Computed values

InGa2P2Sb [Imm2], -2.25% uniaxial strain along [010], other dimensions held
functional: HSE06 hybrid DFT
average nearest-neighbor distance: 2.455 Å
shortest Ga–X distance (X in the first shell): 2.401 Å
longest Ga–neighbour distance in the first coordination sphere: 2.576 Å

Mo₃NiTa₂ [R3̄m]
functional: r2SCAN meta-GGA
average nearest-neighbor distance: 2.686 Å
a-axis length: 5.060 Å
cell length c: 12.83 Å
average distance d_avg from Mo to the 6 nearest atoms: 2.550 Å

AuGeSb [P3m1], on the lattice of AuGeAs
functional: DFT (PBEsol)
average nearest-neighbor distance: 2.589 Å
mean distance between the antimony site and the 6 closest atoms: 2.727 Å

FeNb₅ [Cmmm], cell parameters taken from V₅Fe
functional: r2SCAN meta-GGA
average nearest-neighbor distance: 2.499 Å
avg. 1NN shell distance (Nb site): 2.681 Å

dimolybdenum nitride (Mo₂N) [P3̄1m], cell parameters taken from V₂N
functional: r2SCAN meta-GGA
average nearest-neighbor distance: 1.963 Å
mean distance between the molybdenum site and the 3 closest atoms: 1.982 Å

Hf6NiGe2 [P-62m], +1% uniaxial strain along [0001], other dimensions held
functional: r2SCAN meta-GGA
average nearest-neighbor distance: 2.741 Å
shortest Hf–X distance (X in the first shell): 2.575 Å
longest Hf–neighbour distance in the first coordination sphere: 3.554 Å

zirconium diselenide (ZrSe₂) [P6₃mc], cell parameters taken from TiSe₂
functional: r2SCAN+rVV10
average nearest-neighbor distance: 2.637 Å
mean distance between the zirconium site and the 6 closest atoms: 2.638 Å

ordered Mg₀.₂Hg₀.₄Zn₀.₄Te [R3m], cell parameters taken from CdHg₂Zn₂Te₅
functional: r2SCAN meta-GGA
average nearest-neighbor distance: 2.730 Å
mean distance between the magnesium site and the 4 closest atoms: 2.786 Å

Si₂Sn [I4₁/amd], (110) biaxial strain, ε∥ = +1.6%, ε⊥ = 0
functional: r2SCAN meta-GGA
average nearest-neighbor distance: 2.493 Å
shortest Si–X distance (X in the first shell): 2.437 Å
longest Si–neighbour distance in the first coordination sphere: 2.603 Å

YRhCuZn [F-43m], on the lattice of YRhPdZn
functional: r2SCAN meta-GGA
average nearest-neighbor distance: 2.804 Å
mean distance between the copper site and the 8 closest atoms: 2.804 Å

BSi [R3m], cell parameters taken from AlB
functional: r2SCAN meta-GGA
average nearest-neighbor distance: 1.968 Å
avg. 1NN shell distance (Si site): 2.330 Å

ScSe [P63/mmc], on the lattice of ScTe
functional: r2SCAN meta-GGA
average nearest-neighbor distance: 2.955 Å
mean distance between the selenium site and the 6 closest atoms: 2.955 Å

InPd [P6₃/mmc], cell parameters taken from AuIn
functional: r2SCAN meta-GGA
average nearest-neighbor distance: 2.831 Å
mean distance between the palladium site and the 8 closest atoms: 2.838 Å

CGeTi₂ MAX phase, (101̄0) biaxial strain, ε∥ = +1.5%, ε⊥ = 0
functional: r2SCAN meta-GGA
average nearest-neighbor distance: 2.287 Å
shortest C–X distance (X in the first shell): 2.126 Å
longest C–neighbour distance in the first coordination sphere: 2.141 Å

AgMgSn₂Sr [I4̄m2], uniaxially strained by +3% along [001], zero transverse strain
functional: r2SCAN meta-GGA
average nearest-neighbor distance: 3.029 Å
shortest Sr–X distance (X in the first shell): 3.586 Å
longest Sr–neighbour distance in the first coordination sphere: 3.928 Å

HfRh₃Ti₂ [P4/mmm], cell parameters taken from Ti₂NbRh₃
functional: r2SCAN meta-GGA
average nearest-neighbor distance: 2.657 Å
mean distance between the hafnium site and the 12 closest atoms: 2.898 Å

ZnV4GaC2 [P-6m2], on the lattice of MgV4GaC2
functional: r2SCAN meta-GGA
average nearest-neighbor distance: 2.216 Å
mean distance between the zinc site and the 12 closest atoms: 2.891 Å

SiW [P2₁3], cell parameters taken from CrSi
functional: r2SCAN meta-GGA
average nearest-neighbor distance: 2.310 Å
mean distance between the tungsten site and the 13 closest atoms: 2.608 Å

L10 AuCu [P4/mmm], +2% uniaxial strain along [110], other dimensions held
functional: r2SCAN meta-GGA
average nearest-neighbor distance: 2.698 Å
shortest Au–X distance (X in the first shell): 2.698 Å
longest Au–neighbour distance in the first coordination sphere: 2.865 Å

Mg₂PbS₂Se₂Sn [Cm], uniaxially strained by +2% along [001], zero transverse strain
functional: r2SCAN meta-GGA
average nearest-neighbor distance: 2.698 Å
shortest Pb–X distance (X in the first shell): 2.937 Å
longest Pb–neighbour distance in the first coordination sphere: 3.312 Å

Cu₂HgZr [Fm3̄m], cell parameters taken from ZrCu₂Zn
functional: r2SCAN meta-GGA
average nearest-neighbor distance: 2.668 Å
mean distance between the mercury site and the 8 closest atoms: 2.668 Å

mercury(II) cyanamide (HgCN₂) [P2₁/c], (010) biaxial strain, ε∥ = +3%, ε⊥ = 0
functional: r2SCAN+rVV10
average nearest-neighbor distance: 1.434 Å
shortest C–X distance (X in the first shell): 1.185 Å
longest C–neighbour distance in the first coordination sphere: 1.288 Å

CGaOSc [P6₃mc], cell parameters taken from ScAlCO
functional: r2SCAN meta-GGA
average nearest-neighbor distance: 1.992 Å
mean distance between the gallium site and the 4 closest atoms: 1.994 Å

rhombohedral BFO [R3c], (101̄0) biaxial strain, ε∥ = +2%, ε⊥ = 0
functional: HSE06 hybrid DFT
average nearest-neighbor distance: 1.995 Å
shortest O–X distance (X in the first shell): 1.944 Å
longest O–neighbour distance in the first coordination sphere: 2.680 Å